Crystal	Symmetry	Method	Remark	Mean electron effective mass [electron masses]
Cs2OsO2Br4	C2/m	r2SCAN+D3(BJ)-ATM	-	1.08
SnGe2SiSe8	P-4	TASK	-	0.76
MgGeZn2S2O2	Pmm2	PBEsol	-	0.53
CdSc2SeTe3	P1	HSE06	doubtful	0.56
Li2Sr2PAs	P-6m2	PBEsol	-	0.41
LiZnSbO4	I-4	HSE06	-	0.43
SrYNO	P4/mmm	AM05	-	0.23
LiSrAs	P4/nmm	r2SCAN+SOC	doubtful	0.25
Li2Sr2BrCl5	P1	r2SCAN	-	0.42
Mg2Zn3STe4	R3m	r2SCAN+rVV10	-	0.22
ordered SrBr0.25Cl1.75	P-43m	r2SCAN	-	0.39
Na2AcYTe2S2	P2/m	HSE06	doubtful	0.45
MgBeSn2As4	I-4	r2SCAN	doubtful	0.09
AuAl3As2Se2	P-4m2	PBEsol+U	-	0.07
LiTl2AlCl6	Fm-3m	LDA	-	0.36
MgHgC4N4S4	I-4	OFR2	doubtful: it relaxed to a cell whose proportions differ from the given one's by over 8%	1.72
LuNa2GaS4	I-4	r2SCAN	-	0.72
SrBeSbH	P3m1	SOGGA11	-	0.46
Cs4Sr4P2BiAs	I4mm	PBEsol	-	0.21
Sr2ScNbO6	C2/m	r2SCAN	doubtful	0.75
RbGaC2O6	R-3	LDA	-	1.24
Mg2ZrO4	Pbam	PBEsol	-	1.09
Li3TaS3Te	R3m	LDA	doubtful	1.71
AsAt3	R-3	PBEsol	-	0.36
Na2HgTe	Fm-3m	PBEsol	-	0.19
Ag3TaSe4	P-43m	PBEsol	-	0.45
NaLiTa2S4	P-3m1	PBEsol	-	0.50
Zn4Mg2Se4TeS	Cm	rMS-RPBEl	-	0.16
CsRb3Au2HCl	Pm	HISS	-	0.60
ZrTiSnS6	P3m1	mTASK	doubtful	0.59
wolframite-type GaNbO4	-	mBJ	doubtful	1.35
Zn6Ta3VO16	Cm	r2SCAN	doubtful	8.39